Calculated properties

| Crystal | System | Functional | Remark | Stable charge state q at EF = EV (amorphous In2O3) [e] | Equilibrium defect charge in the n-type limit, EF = EC of amorphous In2O3 [e] |
|---|---|---|---|---|---|
| an O vacancy with added S near the interface of amorphous HfO2 on amorphous In2O3 | 2.0 Å into the amorphous HfO2 from interface 1 | TASK | one site in one model; shallow levels aren't counted; includes a wider rearrangement of the stack | 4 | 0.00 |